Simulation summary

Crystal; Space group; System; Theory; Remark; Integrated p spin density inside the atomic PAW sphere [electrons]
ferroelectric orthorhombic HfO2; -; F on the O site adjacent to Sc on the Hf site (F_O–Sc_Hf), charge +1, spin 1/2, on the O site with 3 Hf at a mean 2.10 Å, about C1 symmetry, nucleus: O with 4 Hf at 2.14 to 2.24 Å, 2.69 Å from the atom with the most spin; HSE; "a lower, rearranged state exists; the electron may be partly the host's own"; 0.022
beta-Si3N4; -; Al on the Si site adjacent to Hf on the Si site (Al_Si–Hf_Si), charge 0, spin 1/2, about Cs symmetry, nucleus: N with 3 Si at 1.75 to 1.77 Å, 2.83 Å from the atom with the most spin, mean of 2 alike; HSE; -; 0.076
theta-Al2O3; -; N on the O site adjacent to a vacant O site (N_O–Va_O), charge 0, spin 1/2, on the O site with 3 Al at a mean 1.83 Å and the O site with 4 Al at a mean 1.93 Å, about Cs symmetry, nucleus: O with 3 Al at 1.75 to 1.87 Å, 3.41 Å from the atom with the most spin, mean of 2 alike; HSE; this charge is never the stable one; 0.008
low quartz (SiO2); -; Ge on the Si site adjacent to Sn on the Si site (Ge_Si–Sn_Si), charge -1, spin 1/2, about C1 symmetry, nucleus: O with 1 Si at 1.59 Å and 1 Sn at 1.97 Å, 1.97 Å from the atom with the most spin; HSE; a lower, rearranged state exists; 0.025
cubic boron nitride; F-43m; copper substituting for boron, charge 0, spin 1, about C2v symmetry, nucleus: N with 4 B at 1.55 to 1.57 Å, 3.98 Å from the atom with the most spin, mean of 2 alike; HSE; -; 0.020
monoclinic Ga2O3; -; Os on the Ga site (Os_Ga), charge +2, spin 3/2, on the Ga site with 6 O at a mean 2.00 Å, about Cs symmetry, nucleus: O with 2 Ga at 1.90 to 2.06 Å and 1 Os at 1.92 Å, 1.92 Å from the atom with the most spin, mean of 2 alike; HSE; -; 0.122
MgO; -; Li on the Mg site adjacent to Sc on the Mg site (Li_Mg–Sc_Mg), charge +1, spin 1/2, about Cs symmetry, nucleus: O with 6 Mg at 2.08 to 2.14 Å, 2.93 Å from the atom with the most spin, mean of 2 alike; HSE; HSE06, which gave the structure, may spread the hole too far; 0.037
wurtzite AlN; P63mc; S on N's site next to S on N's site, charge -1, spin 1/2, about Cs symmetry, nucleus: N with 4 Al at 1.83 to 1.89 Å, 1.89 Å from the atom with the most spin, mean of 2 alike; HSE; -; 0.025
ZnO; -; Li on the Zn site adjacent to Li on the Zn site (Li_Zn–Li_Zn), charge -1, spin 1/2, about C1 symmetry, nucleus: O with 2 Zn at 1.98 to 1.99 Å and 1 Li at 2.04 Å, with the most spin; HSE; -; 0.685
α-quartz GeO2; P3121; Mg on Ge's site, charge -1, spin 1/2, about C2 symmetry, nucleus: O with 1 Ge at 1.74 Å and 1 Mg at 1.96 Å, with the most spin, mean of 2 alike; HSE; -; 0.402
zircon-type HfSiO4; -; Y on the Hf site adjacent to an interstitial H atom (Y_Hf–H_i), charge +1, spin 1/2, about C1 symmetry, nucleus: O with 1 Si at 1.68 Å, 1 Hf at 2.18 Å and 1 Y at 2.63 Å, with the most spin; HSE; -; 0.490
GaN; -; F on the N site adjacent to Mg on the Ga site (F_N–Mg_Ga), charge 0, spin 1/2, about C1 symmetry, nucleus: N with 4 Ga at 1.94 to 1.95 Å, 1.95 Å from the atom with the most spin; HSE; this charge is never the stable one; 0.037